{"compound": "dissociation of Ni(O)H into NiO and H in the gas phase", "method": "PBE0-D3(BJ)//ωB97X-D3(BJ)", "remark": "not checked against measurements; a ground state's spin is unsure", "0 K bond dissociation energy [eV]": 2.10}
{"compound": "the gas-phase dissociative electron attachment e⁻ + Mg(tBu)Cl → MgCl + tBu⁻", "method": "PBE0-D3(BJ)//ωB97X-D3(BJ)", "remark": "not checked against measurements", "thermodynamic threshold (T = 0 K) [eV]": 2.08}
{"compound": "ZnTe", "space_group": "F4̄3m, cubic", "system": "shear displacement of 1/2[110] across the (001) slip plane, slip between atomic layers separated by 1.53 Å", "method": "PBEsol on r²SCAN geometries", "remark": "not checked against measurements", "unstable stacking fault energy γ_usf with in-plane relaxation also allowed [mJ/m²]": 1300}
{"compound": "monoclinic HfO2", "space_group": "P21/c", "system": "Zr on Hf's site next to interstitial O, charge 0, at a 3-fold site of O, C1 symmetry, local vibrational mode: the only one, mainly a stretch of O-O", "method": "r2SCAN", "modal KE fraction (O neighbor, 1.48 Å from defect O)": 0.50, "mode kinetic energy fraction on the defect O": 0.49}
{"compound": "GaP", "space_group": "F4̄3m, cubic", "system": "(111) coherent twin boundary, rotation twin, +3% strain along the plane normal (tension positive), mechanical work at that constant stress taken into account, period 36 Å", "method": "TASK on r²SCAN geometries", "remark": "not checked against measurements; a shift away from the gap comes only from the repetition", "theoretical narrowing of the energy gap Eg [eV]": -0.002, "valence band maximum relative to that of the perfect crystal [eV]": 0.009, "conduction-band-edge shift with respect to the defect-free crystal, ΔE_CBM [eV]": 0.011}
{"compound": "gas-phase reaction Hf(NHMe)(NMe2)3 → Hf(NMe2)3 + NHMe", "method": "ωB97M-V//PBE0-D3(BJ)", "remark": "not checked against measurements", "bond dissociation energy at 298 K (as an enthalpy) [kJ/mol]": 415.4, "Gibbs free energy of reaction at 298 K and 1 bar [kJ/mol]": 366, "Gibbs free energy of reaction at 500 K and 1 bar [kJ/mol]": 331, "Gibbs free energy of reaction at 700 K and 1 bar [kJ/mol]": 296}
{"compound": "amorphous indium-gallium oxide (3:1 In:Ga)", "system": "In atom (with a share of the trapped electrons; neighbours O at 2.07, 2.15, 2.16 and 2.19 Å; nearest metal In at 2.87 Å; 2.19 Å from the defect) at an O vacancy (charge 0; the missing O was bonded to 4 In; nearest metals In at 1.8 Å, In at 2.2 Å, In at 2.3 Å, In at 2.4 Å and Ga at 3.6 Å)", "method": "HSE06 on r²SCAN geometries", "remark": "such values missed their lab check, which had only other elements; a learned potential made the glass", "quadrupole coupling constant C_Q of ¹¹⁵In [MHz]": 249, "quadrupolar asymmetry": 0.63}
{"compound": "the second transition state in the aqueous cleavage of the Si-N bond of Si(NH2)2(OH)-NH2 (a cluster model of silicon nitride) by HF with H3O⁺", "system": "3 further explicit waters, etchant at 1 mol/L, its parts already together, associative path; at this point: Si-N breaks", "method": "B3LYP-D4/C-PCM", "silicon–nitrogen separation along the bond to the leaving group [Å]": 2.928, "imaginary frequency magnitude [cm^-1]": 125}
{"compound": "dissociation of adsorbed CH₂C(C)O into adsorbed CHC(C)O and H on Mo(321)", "method": "optB88-vdW//rev-vdW-DF2", "remark": "the same calculation in rev-vdW-DF2 missed its lab check", "Ea from the adsorbed reactant [eV]": 0.65}
{"compound": "gas-phase reaction Fe(C2H4)(CO)4 → Fe(CO)4 + C2H4", "method": "a collision-limit estimate on PBE0-D3(BJ)", "remark": "not checked against measurements; a ground state's spin is unsure", "upper bound on log10(k∞/s⁻¹) at 200 °C": 7.1, "upper bound on log10(k∞/s⁻¹) at 300 °C": 9.2, "upper bound on log10(k∞/s⁻¹) at 400 °C": 10.8}
{"compound": "monoclinic ZrO₂", "space_group": "P2₁/c, monoclinic", "system": "W replacing Zr, most stable configuration of each charge state", "method": "HSE06", "remark": "not checked against measurements", "charge-state +1 relaxation volume, Fermi level pinned to the valence band edge [Å3]": -4.7, "trace of the relaxation volume tensor for q = +1, EF at the CBM [Å3]": -5.3}
{"compound": "a-InGaZnO (In:Ga:Zn = 2:3:1)", "system": "24 In atoms, undefected host, quenched structure no. 1", "method": "r2SCAN", "remark": "not checked against measurements; a learned potential made the glass", "std dev of initial-state ΔBE(In 1s) over atomic sites [eV]": 0.27, "lowest initial-state In 1s BE shift relative to the site average [eV]": -0.51, "highest In 1s binding energy shift from the atoms' average in the initial-state approximation [eV]": 0.51}
{"compound": "polar orthorhombic (Pca21) Hf0.5Zr0.5O2 with S on 3.12% of the anion sites", "system": "fully relaxed, single Hf₁₆Zr₁₆O₆₂S₂ SQS", "method": "PBEsol", "remark": "not checked against measurements", "isotropic aggregate bulk modulus, (KV + KR)/2 [GPa]": 205, "VRH shear modulus [GPa]": 100}
{"compound": "amorphous In-Ga-Zn oxide (In:Ga:Zn = 3:2:1)", "system": "Ga atom (bonded to 4 O; 3.31 Å from the defect) at an O vacancy (charge 0; the missing O was bonded to 2 In and 1 Ga; nearest metals In at 1.8 Å, In at 2.3 Å, Ga at 2.6 Å, Ga at 3.0 Å and Ga at 3.3 Å)", "method": "r2SCAN", "remark": "not checked against measurements; a learned potential made the glass; it may ionize in a larger cell; with the core hole its sign may differ", "initial-state Ga 1s binding energy relative to the average for gallium in the defect-free film [eV]": 0.29, "initial-state gallium 1s core-electron binding energy minus that of the same atom without the defect [eV]": 0.02}
{"compound": "Lu₃Ir", "space_group": "Pnma, orthorhombic", "system": "r2SCAN cell and atomic positions, with b > a > c", "method": "LAK + Boltzmann transport with a constant mean free path", "remark": "the same calculation in r2SCAN missed its lab check; the mean Hall coefficient's sign depends on the scattering that is assumed", "ordinary low-field Hall coefficient RH for B ∥ a at 295 K (negative for electrons) [×10⁻¹⁰ m³/C]": -4.04, "ordinary Hall coefficient R0 at 295 K in a weak field parallel to b (negative for electron-like carriers) [×10⁻¹⁰ m³/C]": 0.916, "ordinary part of the weak-field Hall coefficient at 295 K for H//c (RH < 0 if electron-like) [×10⁻¹⁰ m³/C]": -4.47, "directional mean of the ordinary Hall coefficient for ωcτ ≪ 1 at 295 K (RH < 0 for electrons) [×10⁻¹⁰ m³/C]": -2.53}
{"compound": "alpha-Al2O3", "space_group": "R-3c", "system": "P on Al's site, charge -2, P relaxed off the site, no free-carrier scattering, 1e20 defects/cm³", "method": "PBEsol (partly with r²SCAN force constants) + T-matrix and Boltzmann transport", "remark": "the same calculation in r2SCAN missed its lab check on dopants that give free carriers", "average defect scattering rate of 2 THz phonons from mass contrast alone [ns⁻¹]": 0.0018, "average defect scattering rate of 3 THz phonons from mass contrast alone [ns⁻¹]": 0.010, "average defect scattering rate of 4 THz phonons from mass contrast alone [ns⁻¹]": 0.037, "average defect scattering rate of 6 THz phonons from mass contrast alone [ns⁻¹]": 0.35, "average defect scattering rate of 8 THz phonons from mass contrast alone [ns⁻¹]": 2.0, "average defect scattering rate of 12 THz phonons from mass contrast alone [ns⁻¹]": 2.6}
{"compound": "amorphous Si2N2O with 1.7 NH2, 3.4 OH and 3.4 NH per nm²", "system": "band of the symmetric Si-N stretch of NH bonded to two Si (one mode per cell), 1.2 nm² cell", "method": "rev-vdW-DF2", "remark": "one small patch, and a learned potential made the glass", "average length of the stretching bonds [Å]": 1.724}
{"compound": "rutile TiO₂", "system": "(100)-oriented film, in-plane lattice parameters fixed to those of MoO₂, space group C2", "method": "LDA", "remark": "not checked against measurements; one mode may be slightly unstable", "theoretical electronic band gap [eV]": 2.06}
{"compound": "gaseous NbMe", "system": "name: methylniobium", "method": "binary-encounter-Bethe (BEB) theory on Hartree-Fock orbitals with an ωB97M-V threshold", "remark": "not checked against measurements; Hartree-Fock's electronic state may differ from DFT's", "electron-impact ionization rate constant (Maxwellian EEDF, Te = 2 eV) [m³/s]": 1.4e-15, "electron-impact ionization rate constant (Maxwellian EEDF, Te = 3 eV) [m³/s]": 6.6e-15, "electron-impact ionization rate constant (Maxwellian EEDF, Te = 5 eV) [m³/s]": 2.7e-14, "electron-impact ionization rate constant (Maxwellian EEDF, Te = 10 eV) [m³/s]": 9.7e-14}
{"compound": "SiCl₂F/TaSi₂(101̄2) (Si-terminated)", "method": "rev-vdW-DF2", "remark": "this method missed its lab check", "ΔEf [HF(g)/SiH₄(g)/HCl(g)/H₂(g) reference] [eV]": -3.66}
{"compound": "single gas-phase pair of neutral Ti and Ni atoms", "system": "lowest-energy state found, zero impact parameter, as a function of c.m. collision energy", "method": "scalar-relativistic PBE0", "remark": "not checked against measurements", "minimum approach distance at an energy of 1 eV [Å]": 1.567, "minimum approach distance at an energy of 3 eV [Å]": 1.470, "minimum approach distance at an energy of 10 eV [Å]": 1.308, "minimum approach distance at an energy of 30 eV [Å]": 1.127, "minimum approach distance at an energy of 100 eV [Å]": 0.904, "minimum approach distance at an energy of 300 eV [Å]": 0.699}
{"compound": "amorphous In-Ga-Zn oxide (In:Ga:Zn = 2:2:1)", "system": "H atom (neighbours In at 1.72 Å (which has 5 O); nearest O at 2.38 and 2.66 Å) at interstitial H (charge -1; as H on metal; nearest metals In at 1.7 Å, Ga at 2.5 Å, Ga at 2.6 Å, Ga at 3.3 Å and Ga at 3.3 Å)", "method": "r2SCAN", "remark": "such values missed their lab check, which had only other elements; a learned potential made the glass; the structure isn't a minimum in HSE06; usually not the lowest form at this charge", "²H quadrupole coupling constant C_Q [MHz]": 0.057, "quadrupolar asymmetry": 0.25}
{"compound": "cleavage of the Si–C bond in Si(OSiH₃)₂(OH)-CH₃, a molecular model of low-k organosilicate glass, by the HF₂⁻ ion in water", "system": "extra explicit waters: 3, etchant: 1 M, mechanism: associative", "method": "r²SCAN-D4/SMD//B3LYP-D4", "remark": "this method missed its lab check", "Gibbs free energy of activation ΔG‡ at 25 °C for the greatest climb from the reactants or any previously reached minimum [kJ/mol]": 144.9, "decadic logarithm of the Eyring–Polanyi rate per bond in s⁻¹ at 25 °C with etchant at 1 mol dm⁻³": -12.6}
{"compound": "antipolar orthorhombic (Pbca) ZrO2 with Y on 12.5% of the cation sites and compensating vacancies on 3.12% of the O sites, with the dopants filling adjacent cation planes in turn, normal to the polar phase's a axis", "system": "unstrained Zr₂₈Y₄O₆₂ supercell", "method": "LDA", "remark": "not checked against measurements; the polar phase is strongly distorted", "energy relative to the polar orthorhombic Pca2_1 phase [meV per formula unit]": 0.7}
{"compound": "subsurface interstitial N under the Si-terminated hexagonal MoSi2(10-11) surface", "system": "1.4 N atoms/nm², most stable site up to 2.15 Å deep", "method": "rev-vdW-DF2", "maximum host-atom displacement [Å]": 1.07, "host strain energy E_strain [eV]": 1.25}
{"compound": "single gas-phase pair of neutral Si and Cu atoms", "system": "spin-polarized (unrestricted), lowest state found", "method": "scalar-relativistic r²SCAN", "number of excess majority-spin electrons at a distance of 1.8 Å": 1, "number of excess majority-spin electrons at a distance of 2 Å": 1}
{"compound": "polar orthorhombic (Pca21) Hf0.5Zr0.5O2", "system": "(101) film at -2% biaxial strain, one quasi-random Hf16Zr16O64 cell, single domain, axis 1 the long one and 3 along the polarization as counted from fluorite", "method": "LDA", "remark": "not checked against measurements", "piezoelectric tensor component e33 [C/m²]": -1.95, "piezoelectric tensor component e31 [C/m²]": -1.14, "piezoelectric tensor component e32 [C/m²]": -1.88, "piezoelectric tensor component e15 [C/m²]": -0.17, "piezoelectric tensor component e24 [C/m²]": 0.71}
{"compound": "a-SiO₂ surface at a coverage of 4.1 OH/nm²", "system": "band of the O-H stretch of OH bonded to Si (one mode per cell) at the reacting site after the step O-H* + O-MoCl4* → (O)2MoCl3* + HCl (earlier: MoCl5 binds at O-H and loses Cl as HCl), cell area 1.5 nm²", "method": "rev-vdW-DF2", "remark": "one small patch, and a learned potential made the glass; the product may have lower forms", "average length of the stretching bonds [Å]": 0.970}
{"compound": "amorphous phase of AlN", "system": "reaction Al-N + H2 → Al-H + H-N of one molecule with one Al-N bond, at one 1.79 Å bond selected for low product energy, attacked Al coordinated by 4 N, leaving N by 3 Al, Al–N–Al angles of 107° and 136° to the breaking bond", "method": "PBE0-D3(BJ) on r²SCAN+rVV10 geometries", "remark": "a learned potential made the glass; the attacked bond doesn't fully break", "theoretical zone-center band gap of the transition-state supercell [eV]": 4.38, "theoretical Γ-point band gap of the product supercell [eV]": 4.41}
{"compound": "solid Sn(C5H10NS2)2(tBu)2 (C5H10NS2 has SMILES CC(C)N(C)C(=S)[S-])", "system": "molecular solid, P2/c, 2 f.u. per primitive cell", "method": "rev-vdW-DF2", "mass per unit volume [g/cm³]": 1.473, "unit-cell length along the unique axis [Å]": 6.845}
{"compound": "Ca₂In", "space_group": "Pnma, orthorhombic", "system": "at the r2SCAN equilibrium geometry, lattice constants ordered b < a < c", "method": "PBEsol", "G/A (ballistic) across (001) [×10¹⁵ S/m²]": 0.149, "G/A (ballistic) across (100) [×10¹⁵ S/m²]": 0.217, "G/A (ballistic) across (010) [×10¹⁵ S/m²]": 0.249, "G/A (ballistic) across (110) [×10¹⁵ S/m²]": 0.231, "G/A (ballistic) across (101) [×10¹⁵ S/m²]": 0.191, "G/A (ballistic) across (011) [×10¹⁵ S/m²]": 0.227}
{"compound": "Pca21-phase ZrO₂ containing Ge on 12.5% of the cation sites, the dopants grouped on adjacent sites", "system": "zero stress, Zr₂₈Ge₄O₆₄ supercell, single domain, axis 1 ∥ long axis, axis 3 ∥ P (fluorite reference)", "method": "LDA", "remark": "not checked against measurements", "C11 [GPa]": 343, "C22 [GPa]": 382, "C33 [GPa]": 380, "C23 [GPa]": 139, "C13 [GPa]": 117, "C12 [GPa]": 148}